| Formula | Space group | Case | Method | Remark | Theoretical E_gap [eV] |
|---|---|---|---|---|---|
| Mo₂Ru₄AgAl | R3̄m, No. 166 | ε_[0001] = -2.4%, uniaxial | DFT (PBEsol) | - | 0.00 |
| SnSTe | I2₁2₁2₁, No. 24 | ε_[100] = -3%, uniaxial | DD-RSH-CAM+SOC | - | 2.08 |
| ScIr₂Ga | Fm3̄m, No. 225 | +2% (110) biaxial strain | SCAN+rVV10 | - | 0.00 |
| KLi₂Sb | R3̄m, No. 166 | - | HSE06 hybrid DFT | - | 1.18 |
| K₂MgCdAs₂ | P4̄m2, No. 115 | - | r2SCAN meta-GGA | - | 1.02 |
| Cd₅HgS₆ | P31m, No. 157 | - | DFT (PBEsol) | - | 0.79 |
| MgS₂ | Pnnm, No. 58 | - | DFT (PBEsol) | - | 1.85 |
| half-Heusler HfPtGe | F-43m | at 10 GPa | ωB97X | - | 5.63 |
| Nb₂WTaC₄ | Cm, No. 8 | - | HSE06 hybrid DFT | - | 0.00 |
| CoFeB₂ | Amm2, No. 38 | - | HSE06 hybrid DFT | - | 0.00 |
| Ag3AuTeSe | R3 | +0.8% biaxial strain in the (0001) plane | DFT-LDA | doubtful: the gap is so narrow that the bands may be crossed or inverted | 0.10 |
| Sr₂Au₄ZnAgAl₄ | C2/m, No. 12 | pressurized to 2 GPa | AM05 | - | 0.00 |
| ScY₂AlO₆ | C2/m, No. 12 | lattice fixed to that of ScIn₂AlO₆ | HSE12s | - | 6.18 |
| IrNiGe | P4/nmm, No. 129 | - | HSE06 hybrid DFT | - | 0.00 |
| W₂Mo₂S₇Se | P3m1, No. 156 | - | HSE06+D3(BJ) | - | 1.08 |
| Sn3Ge5 | P-43m | - | HSE06 hybrid DFT | - | 0.00 |